Calculated properties

collision-limit rate theory on PBE0-D3(BJ)//ωB97X-D3(BJ) gives the gas-phase ligand exchange NiH(tmeda)Cl + SiH4 → NiH2(tmeda) + SiH3Cl (tmeda: tetramethylethylenediamine) (remark: not checked against measurements; no saddle was found, and the real rate may be far lower; a ground state's spin is unsure; needs a change of spin, so may be far slower; a second search found a slower path, over a saddle) a log10 of the upper limit to the high-pressure rate constant (cm³ molecule⁻¹ s⁻¹) for the triplet pathway at 100 °C of -19.0, a log10 of the upper limit to the high-pressure rate constant (cm³ molecule⁻¹ s⁻¹) for the triplet pathway at 200 °C of -17.0, a log10 of the upper limit to the high-pressure rate constant (cm³ molecule⁻¹ s⁻¹) for the triplet pathway at 300 °C of -15.6 and a log10 of the upper limit to the high-pressure rate constant (cm³ molecule⁻¹ s⁻¹) for the triplet pathway at 400 °C of -14.7.

collision-limit rate theory on PW6B95-D3(BJ)//ωB97X-D3(BJ) gives the gas-phase protolysis Ni(tmeda)Cl2 + CH3CH(CH3)OH → Ni(CH3CH(CH3)O)(tmeda)Cl + HCl (tmeda: tetramethylethylenediamine) (remark: the same calculation in ωB97M-V missed its lab check on rates; no saddle was found, and the real rate may be far lower) a log10 rate constant (upper bound, cm3 molecule-1 s-1, 100 °C, high-P limit) of -24.8, a log10 rate constant (upper bound, cm3 molecule-1 s-1, 200 °C, high-P limit) of -22.0, a log10 rate constant (upper bound, cm3 molecule-1 s-1, 300 °C, high-P limit) of -20.2 and a log10 rate constant (upper bound, cm3 molecule-1 s-1, 400 °C, high-P limit) of -18.9.

collision-limit rate theory on ωB97M-V//ωB97X-D3(BJ) gives the gas-phase ligand exchange TaHCl4 + BH3 → TaH2Cl3 + BH2Cl (remark: not checked against measurements; no saddle was found, and the real rate may be far lower; the pair may be trapped as a complex) a log10 rate constant (upper bound, cm3 molecule-1 s-1, 100 °C, high-P limit) of -14.6, a log10 rate constant (upper bound, cm3 molecule-1 s-1, 200 °C, high-P limit) of -13.2, a log10 rate constant (upper bound, cm3 molecule-1 s-1, 300 °C, high-P limit) of -12.4 and a log10 rate constant (upper bound, cm3 molecule-1 s-1, 400 °C, high-P limit) of -11.8.

collision-limit rate theory on PBE0-D3(BJ)//ωB97X-D3(BJ) gives the exchange reaction NiCl2(g) + In(CH3)3(g) → Ni(CH3)Cl(g) + In(CH3)2Cl(g) (remark: not checked against measurements; no saddle was found, and the real rate may be far lower; the pair may be trapped as a complex) a log10 rate constant (upper bound, cm3 molecule-1 s-1, 100 °C, high-P limit) of -9.6, a log10 rate constant (upper bound, cm3 molecule-1 s-1, 200 °C, high-P limit) of -9.5, a log10 rate constant (upper bound, cm3 molecule-1 s-1, 300 °C, high-P limit) of -9.5 and a log10 rate constant (upper bound, cm3 molecule-1 s-1, 400 °C, high-P limit) of -9.5.

collision-limit rate theory on r2SCAN-D4//ωB97X-D3(BJ) gives the gas-phase protolysis YCl3 + H2O2 → Y(OOH)Cl2 + HCl (remark: the same calculation in ωB97M-V missed its lab check on rates; no saddle was found, and the real rate may be far lower) a log10 rate constant (upper bound, cm3 molecule-1 s-1, 100 °C, high-P limit) of -9.8, a log10 rate constant (upper bound, cm3 molecule-1 s-1, 200 °C, high-P limit) of -9.8, a log10 rate constant (upper bound, cm3 molecule-1 s-1, 300 °C, high-P limit) of -9.8 and a log10 rate constant (upper bound, cm3 molecule-1 s-1, 400 °C, high-P limit) of -9.7.

collision theory for hard spheres 5 Å across predicts that Nb(N(CH3)2)5 + HCOOH → Nb(N(CH3)2)4(HCOO) + HN(CH3)2 (gas phase) (remark: not checked against measurements; no saddle was found, and the real rate may be far lower) has a log10 rate constant (upper bound, cm3 molecule-1 s-1, 100 °C, high-P limit) of -9.5, a log10 rate constant (upper bound, cm3 molecule-1 s-1, 200 °C, high-P limit) of -9.4, a log10 rate constant (upper bound, cm3 molecule-1 s-1, 300 °C, high-P limit) of -9.4 and a log10 rate constant (upper bound, cm3 molecule-1 s-1, 400 °C, high-P limit) of -9.3.

collision-limit rate theory on r2SCAN-D4//ωB97X-D3(BJ) predicts that gas-phase SiH2Cl2 activation by RhH(PF3)3 through oxidative addition to yield RhH2(SiHCl2)(PF3)3 (remark: the same calculation in ωB97M-V missed its lab check on rates; no saddle was found, and the real rate may be far lower; may be far slower at low pressure) has a log10 rate constant (upper bound, cm3 molecule-1 s-1, 100 °C, high-P limit) of -9.6, a log10 rate constant (upper bound, cm3 molecule-1 s-1, 200 °C, high-P limit) of -9.6, a log10 rate constant (upper bound, cm3 molecule-1 s-1, 300 °C, high-P limit) of -9.5 and a log10 rate constant (upper bound, cm3 molecule-1 s-1, 400 °C, high-P limit) of -9.5.

collision-limit rate theory on r2SCAN-D4//ωB97X-D3(BJ) predicts that the protonolysis reaction InF3 + (CH3)3CNH2 → In((CH3)3CNH)F2 + HF in the gas phase (remark: the same calculation in ωB97M-V missed its lab check on rates; no saddle was found, and the real rate may be far lower; the pair may be trapped as a complex) has a log10 rate constant (upper bound, cm3 molecule-1 s-1, 100 °C, high-P limit) of -13.0, a log10 rate constant (upper bound, cm3 molecule-1 s-1, 200 °C, high-P limit) of -12.5, a log10 rate constant (upper bound, cm3 molecule-1 s-1, 300 °C, high-P limit) of -12.1 and a log10 rate constant (upper bound, cm3 molecule-1 s-1, 400 °C, high-P limit) of -11.8.